Calculated properties

Crystal, Case, Theory, Remark, Result
amorphous indium gallium zinc oxide with an atomic ratio of In:Ga:Zn = 3:2:1, "O atom (bonded to 2 In and 1 Ga; 2.70 Å from the defect) at an O vacancy (charge 0; the missing O was bonded to 2 In and 1 Ga; nearest metals In at 1.8 Å, In at 2.3 Å, Ga at 2.6 Å, Ga at 3.0 Å and Ga at 3.3 Å)", LAK on r2SCAN geometries, such values missed their lab check; a learned potential made the glass; it may ionize in a larger cell, ¹⁷O quadrupolar coupling constant C_Q 6.15 MHz
amorphous In-Ga oxide (In:Ga = 1:5), "O atom (bonded to 3 Ga; 2.56 Å from the defect) at an O vacancy holding two H (charge 0; as two H on metals; the missing O was bonded to 1 In and 3 Ga; nearest metals Ga at 2.1 Å, Ga at 2.1 Å, In at 2.3 Å, Ga at 2.8 Å and In at 3.5 Å)", HSE06 on r2SCAN geometries, such values missed their lab check; a learned potential made the glass, ¹⁷O quadrupolar coupling constant C_Q 6.38 MHz
amorphous indium gallium zinc oxide with an atomic ratio of In:Ga:Zn = 1:1:2, "O atom (bonded to 1 In, 1 Ga and 1 Zn at 1.83 to 2.11 Å), defect-free, quenched sample 2", LAK on r2SCAN geometries, such values missed their lab check; a learned potential made the glass, ¹⁷O quadrupolar coupling constant C_Q 5.54 MHz
a-InGaZnO₄ (cooling rate 3 K/ps), "O atom (bonded to 2 In and 2 Ga; 3.41 Å from the defect) at an O vacancy (charge +2; the missing O was bonded to 1 In, 1 Ga and 2 Zn; nearest metals Ga at 1.9 Å, In at 2.1 Å, Zn at 2.5 Å, Zn at 2.5 Å and In at 3.7 Å)", HSE06 on r2SCAN geometries, such values missed their lab check; a learned potential made the glass, ¹⁷O quadrupolar coupling constant C_Q -2.41 MHz
amorphous Ga₂O₃ (a-Ga₂O₃), "O atom (neighbours Ga at 1.92 Å (which has 5 O), Ga at 1.96 Å (3 O), Ga at 2.03 Å (5 O), Ga at 2.10 Å (5 O); 3.53 Å from the defect) at an O vacancy (charge 0; the missing O was bonded to 3 Ga; nearest metals Ga at 1.2 Å, Ga at 1.9 Å, Ga at 2.5 Å, Ga at 3.3 Å and Ga at 3.4 Å)", r²SCAN, such values missed their lab check; a learned potential made the glass; includes a lasting rearrangement of the glass, ¹⁷O quadrupolar coupling constant C_Q -3.90 MHz; electric-field-gradient (EFG) asymmetry η 0.89
amorphous In-Zn oxide (In:Zn = 1:2), "O atom (bonded to 2 In and 2 Zn; 3.25 Å from the defect) at an O vacancy holding one H (charge +1; as H on metal; the missing O was bonded to 2 In and 2 Zn; nearest metals Zn at 2.0 Å, Zn at 2.1 Å, In at 2.1 Å, In at 2.4 Å and Zn at 3.4 Å)", LAK on r2SCAN geometries, such values missed their lab check; a learned potential made the glass, ¹⁷O quadrupolar coupling constant C_Q -1.16 MHz
amorphous In-Ga-Zn oxide (In:Ga:Zn = 2:1:3), "O atom (bonded to 2 In and 2 Zn; 2.95 Å from the defect) at an O vacancy holding two H (charge +2; as one H on metal and a hydroxyl; the missing O was bonded to 1 In and 3 Zn; nearest metals Zn at 1.7 Å, Zn at 2.2 Å, Zn at 2.2 Å, In at 2.5 Å and Zn at 3.0 Å)", HSE06 on r2SCAN geometries, such values missed their lab check; a learned potential made the glass, ¹⁷O quadrupolar coupling constant C_Q 5.48 MHz
amorphous indium gallium zinc oxide with an atomic ratio of In:Ga:Zn = 4:1:1, "O atom (bonded to 3 In; to 4 In without the defect; 2.83 Å from the defect) at interstitial H (charge -1; as a hydroxyl; nearest metals In at 2.6 Å, In at 2.6 Å, Zn at 2.7 Å, In at 2.8 Å and In at 2.8 Å)", r²SCAN, "such values missed their lab check; a learned potential made the glass; metals trap two of the electrons, and in HSE06 such forms are almost never as stable as charge +1; the sign means little, as η is near 1", ¹⁷O quadrupolar coupling constant C_Q 3.66 MHz; electric-field-gradient (EFG) asymmetry η 0.99